Compound  Space group  System  Functional  Remark  Result
gaseous ZrCl2Br  -  name: bromodichlorozirconium  ωB97M-V//ωB97X-D3(BJ)  -  vertical ionization energy 8.03 eV
CH2NH/ScSi(010) (Sc/Si-terminated, axis convention c < a < b)  -  -  detailed balance with unit sticking on r2SCAN+rVV10//rev-vdW-DF2  the same calculation in rev-vdW-DF2 missed its lab check on binding energies  log10 of the rate constant for desorption in s⁻¹ at 200 °C -3.1; log10 of the rate constant for desorption in s⁻¹ at 300 °C 0.3; log10 of the rate constant for desorption in s⁻¹ at 400 °C 2.7
c-Si  -  F_i-Au_Si, q = +2  r²SCAN  such values missed their lab check; one k-point can split like atoms by about 0.3 eV; the frozen core may make Si's shifts 10 to 20% too large  Si 2p binding-energy shift from the defect-free crystal in the initial-state approximation (average of 3 atoms 2.5 Å from the defect center) 1.09 eV; initial-state shift in Si 2p core-electron binding energy (ΔCEBE) from its perfect-crystal value, for a single atom 2.9 Å from the defect center 1.05 eV; initial-state Si 2p core-level binding energy shift relative to the pristine crystal, averaged over 2 atoms at 3.8 Å from the defect center (lower value of 2 inequivalent site types at that distance) 0.61 eV; Si 2p BE(defective) − BE(pristine), initial state only, 3-atom mean for the higher-valued of 2 kinds of site at 3.8 Å from the defect centre 0.70 eV; Si 2p binding-energy shift from the defect-free crystal in the initial-state approximation (average of 3 atoms 4.1 Å from the defect center) 0.28 eV; initial-state shift in Si 2p core-electron binding energy (ΔCEBE) from its perfect-crystal value, for a single atom 4.4 Å from the defect center 0.55 eV
gaseous InMe2(hfac)⁺  -  doublet, cation of: (hexafluoroacetylacetonato)dimethylindium  ωB97X-D3(BJ)  -  ∠O–In–O 87 deg
gaseous MoO(NH2)2  -  name: diamidooxomolybdenum  ωB97M-V without VV10//ωB97X-D3(BJ)  not checked against measurements; a ground state's spin is unsure  rotationally averaged electronic polarisability in the static limit 9.97 Å^3
amorphous In-Ga-Zn oxide (In:Ga:Zn = 1:1:2)  -  Ga atom (bonded to 4 O; 2.98 Å from the defect) at an O vacancy (charge +2; the missing O was bonded to 1 Ga and 2 Zn; nearest metals Zn at 2.4 Å, Zn at 2.5 Å, Ga at 3.0 Å, Zn at 3.6 Å and Zn at 3.6 Å)  r²SCAN  such values missed their lab check; a learned potential made the glass  ⁷¹Ga QCC (C_Q) 21.0 MHz; electric-field-gradient (EFG) asymmetry η 0.58
stack of α-In2Se3-type Ga2Se3 (fourfold side down), α-In2Se3-type Ga2Se3 (fourfold side up) and α-In2Se3-type Ga2Se3 (fourfold side down) (bottom to top) in AbBcA BaCcB CaAbC stacking  -  atomic planes listed from the bottom, A/B/C for anions and a/b/c for cations  HSE06 on r2SCAN+rVV10 geometries  not checked against measurements  calculated electronic band gap 1.6 eV
free-standing (101) slab of polar orthorhombic (Pca21) HfO2 with 8 cation layers  -  polar axis ∥ c, 1×2 cell (73 Å²), OH⁻ adsorption on the (+) face and H⁺ adsorption on the (−) face, 1 each per cell  r2SCAN on r2SCAN+rVV10 geometries  not checked against measurements; includes the effect of the field from its faces' net charge  surface excess energy per unit area relative to the parent crystal and gaseous H2O at 0 K, averaged over both sides 1.670 J m-2; formation energy relative to monoclinic P21/c bulk and gas-phase H2O at 0 K 536.0 meV per cation; ΔE per surface charge pair added by H2O uptake, vs. the bare slab (negative if favorable) -3.889 eV
N2O on 1 ML OH-capped 4H-SiC(0001) (one OH atop each top Si)  -  molecularly adsorbed at 1.02 per nm²  r2SCAN+rVV10  an idealized termination  net QTAIM charge of the adsorbate 0.00 e; VL shift upon adsorption -0.03 eV
SiMe3Cl adsorbed on bare Si0.5Ge0.5(100), with buckled dimers (p(2×2))  -  coverage 0.82 per nm², reacted: split into SiC3H9 (on Ge) and Cl (on Si), 1 Si-Cl bond opened  ωB97M-V//r2SCAN+rVV10  the same calculation in r2SCAN+rVV10 missed its lab check; one random arrangement of the alloy; other products may be lower  energy change on reactive adsorption of the gas-phase molecule (negative if exothermic) -2.19 eV
the reaction AlH2(CH3)* → AlH(CH3)* + H* on Al/Co-terminated CoAl(110)  -  -  rev-vdW-DF2  this method missed its lab check  reaction barrier measured from the adsorbed reactant 0.01 eV; saddle-point energy with respect to the gaseous reactant -3.69 eV
gas-phase reaction Al(N(CH3)2)(CH3)2 → AlH(CH3)2 + CH3NCH2  -  -  transition-state theory on ωB97M-V//PBE0-D3(BJ) with Lindemann falloff  this method missed its lab check on main-group rates; the saddle lies below the separated products  log10 of the rate constant in s⁻¹ at 300 °C in 100 Pa of N2 -1.9
the gas-phase dissociative ionization e⁻ + InF2(OH) → InF(OH)⁺ + F + 2 e⁻  -  -  CCSD(T)//ωB97X-D3(BJ)  not checked against measurements  thermochemical threshold Eth(0 K) 12.86 eV
amorphous phase of InGaZnO4 (270 K/ps quench)  -  Zn atom (bonded to 4 O; 2.58 Å from the defect) at interstitial H (charge -1; as a hydroxyl; nearest metals Ga at 2.5 Å, Zn at 2.6 Å, Zn at 2.7 Å, In at 2.7 Å and Zn at 2.8 Å)  HSE06 on r2SCAN geometries  such values missed their lab check; a learned potential made the glass; it may ionize in a larger cell; metals trap two of the electrons, and in HSE06 such forms are almost never as stable as charge +1; includes a lasting rearrangement of the glass  ⁶⁷Zn quadrupole coupling C_Q (eQV_zz/h) -23.8 MHz
gas-phase dissociation SnH3Me⁺ → SnH3 + CH3⁺  -  -  ωB97M-V//ωB97X-D3(BJ)  not checked against measurements  E_diss at 0 K 3.18 eV
electron-induced heterolytic cleavage TiHF2 → TiF2⁺ + H⁻ in the gas phase  -  -  ωB97M-V//ωB97X-D3(BJ)  not checked against measurements  thermochemical threshold Eth(0 K) 9.87 eV
L12 Al3Sc  Pm-3m  point defect Ru_Sc  RPBE  not checked against measurements  minimum principal component of the elastic dipole tensor (positive = expansive) -4.5 eV; P2, elastic dipole tensor eigenvalue with P1 ≤ P2 ≤ P3 (positive for expansion) -4.5 eV; largest principal value of the elastic dipole tensor (positive for lattice expansion) -0.3 eV
hexagonal Ni3Sn  -  -  HSE  not checked against measurements; this method has a lower state, which isn't used  Sharvin conductance per unit area through the (0001) plane 0.855 ×10¹⁵ S/m²; Sharvin conductance per unit area through the (10-10) plane 0.474 ×10¹⁵ S/m²; Sharvin conductance per unit area through the (11-20) plane 0.495 ×10¹⁵ S/m²; Sharvin conductance per unit area through the (10-11) plane 0.692 ×10¹⁵ S/m²; orientation-averaged ballistic conductance per unit area 0.614 ×10¹⁵ S/m²
pristine Ru(0001)  -  surface Ru atom (bonded to H and 9 Ru, and to C of the adsorbate; 0.1 Å above the adsorbate-free surface's top heavy atom) beside reacted HCOOH (split into CHO2 (on Ru) and H (on Ru)), surface concentration Γ = 0.99 nm⁻²  r2SCAN ΔSCF on r2SCAN+rVV10 geometries  other products may be lower  Ru 3d5/2 core-level binding energy relative to EF (calibrated against one experimental peak) 279.84 eV; EB(Ru 3d5/2) − EB(substrate Ru 3d5/2) -0.16 eV; initial-state term of ΔEB(Ru 3d5/2) relative to the substrate line -0.20 eV; final-state contribution to the Ru 3d5/2 core-level shift relative to the substrate peak 0.04 eV
monoclinic (P21/c) ZrO2 with La on 12.5% of the cation sites and Nb on 12.5% of the cation sites  -  stress-free, one quasi-random Zr24La4Nb4O64 cell  HSE06 on r2SCAN+rVV10 geometries  not checked against measurements  calculated electronic band gap (counting any defect levels) 4.2 eV
amorphous SiO2 with 4.1×10¹⁴ OH/cm²  -  reaction O-H* + Hf(NEtMe)4 → O-Hf(NEtMe)3* + HNEtMe (Hf(NEtMe)4 = tetrakis(ethylmethylamido)hafnium) at a full inhibitor layer of (dimethylamino)trimethylsilane (bound by SiMe3(NMe2) + H* → SiC3H9* + C2H7N; 2.8 per nm²), A = 1.45 nm² per cell  rev-vdW-DF2//r2SCAN+rVV10  not checked against measurements; one patch of a glass that a learned potential made; the separated products may be too high; the slab has a lower form  reaction energy from the separated reactants to the separated products 0.51 eV
gas-phase CClI2 fragmenting into CI2 and atomic chlorine  -  -  PBE0-D3(BJ)//ωB97X-D3(BJ)  not checked against measurements  energy required to break the bond at T = 0 K 3.29 eV
rutile O2Sn  -  oxygen vacancies, q = +2, without phonon-carrier scattering, orientational average  r2SCAN + T-matrix and Boltzmann transport  this method missed its lab check on dopants that give free carriers; the defect's scattering is probably a little low; a lower structure may have been missed; this charge state may not be the stable one  lattice thermal conductivity κL (300 K, 1e17 defects/cm³) 47.1 W m⁻¹ K⁻¹; kL (300 K, defect conc. 1e18 cm⁻³) 46.9 W m⁻¹ K⁻¹; lattice thermal conductivity at 300 K for a defect concentration of 1 × 10¹⁹ cm⁻³ 45.0 W m⁻¹ K⁻¹; κph (T = 300 K, N_def = 1 × 10²⁰ cm⁻³) 33.9 W m⁻¹ K⁻¹; lattice thermal conductivity at 300 K for a defect concentration of 1 × 10²¹ cm⁻³ 15.1 W m⁻¹ K⁻¹
rs-Al0.83Sc0.17N with 8.33 cation% La  -  fully relaxed, single Al36Sc8La4N48 SQS  LDA  not checked against measurements  unit-cell edge length a 4.244 angstrom
2H-stacked MoS2 (P63/mmc) in which tantalum substitutes for 4.17% of the molybdenum atoms (impurity density 7.7×10²⁰ cm⁻³)  -  bulk layered compound, periodic impurities in the neutral charge state, lattice vectors from r2SCAN+rVV10 before doping, SOC off  LAK on r2SCAN+rVV10 geometries  not checked against measurements  E_VBM − EF 0.354 eV; depth of EF below the CB edge 1.389 eV
Be-doped rock-salt MgO (4 Be replacing Mg in 16 formula units)  -  (001) thin film with -2% in-plane biaxial strain, single quasirandom configuration, P1 space group  r2SCAN+rVV10  not checked against measurements  E(strained) − E(stress-free) 13.3 meV per formula unit; mean in-plane stress (positive for tension) -6.1 GPa
the aqueous equilibrium C3H4N2 ⇌ C3H3N2⁻ + H⁺  -  ligand, in any protonation state: pyrazole  ωB97M-V/SMD//B3LYP-D4 with 12 explicit outer waters plus a DLPNO-CCSD(T) correction found without them  the method's mean absolute error on like measurements is 1.0 log units  pKa (25 °C) 13.2
three-coordinated Si defect (2 × Si, 1 × O neighbors) near the interface of Si(001) with SiO2  -  1.2 Å into the Si from interface 1, total charge 0, reaction: Si-H + HF → Si-F + H2  HSE  one path at one site in one model; not checked against measurements  Ea,rev 2.34 eV
the reaction Ru(CH3CH(CH2)CH3)Cl(CO)3* + H* → RuCl(CO)3* + CH3CH(CH3)CH3* on Al-terminated RuAl(100)  -  -  r2SCAN+rVV10//rev-vdW-DF2  the same calculation in rev-vdW-DF2 missed its lab check  transition-state energy relative to the separately adsorbed reactants 1.64 eV
the reaction N2H4* → NH2NH* + H* on Rh(111) precovered with 6.0 Cl per nm²  -  1.01 nm² cell  RPBE//rev-vdW-DF2  -  reaction barrier measured from the adsorbed reactant 1.25 eV; transition-state energy relative to the separately adsorbed products 0.91 eV; change in apparent activation energy relative to the clean surface, both measured from the gas phase 0.25 eV
t-ZrO2 (space group P42/nmc) co-doped with 3.12% La and 3.12% Gd on cation sites plus 1.56% compensating V_O per O site  -  fully relaxed, single Zr30LaGdO63 SQS  LDA  the same calculation in r2SCAN+rVV10 missed its lab check  average clamped static dielectric constant 38.9; minimum principal value of the static relative permittivity tensor at fixed strain 23.0; ε2^S (static, ε1^S ≤ ε2^S ≤ ε3^S, principal values) 44.6; largest principal static εr at constant strain 49.2
gas-phase dissociative ionization e⁻ + Si(O)MeCl → Si(O)Me + Cl⁺ + 2 e⁻  -  -  B2GP-PLYP-D3(BJ)//ωB97X-D3(BJ)  not checked against measurements  thermochemical threshold Eth(0 K) 17.39 eV